Simulation summary

formula	space group	system	method	remark	result
MgSnZn2O4	Cm	neutral Zn vacancy (site 1 of 2), 32-atom cell, from the pure elements	r²SCAN+D3(BJ)	-	defect formation enthalpy ΔH_f 1.63 eV
LiTiSi2O6(0 0 1) slab	C2/c	7.4 Å film	HSE06	-	calculated band-gap energy 1.96 eV
Y6GeP2Se3	P-1	-	HSE06	-	DOS within ~0.4 eV of E_F 0.247 states/eV per atom
Au2Zn3	P-3m1	(10-10) surface, 11.1 Å film	HSE06	doubtful: it includes the strain energy of another functional's geometry	surface energy per unit area 1.09 J m-2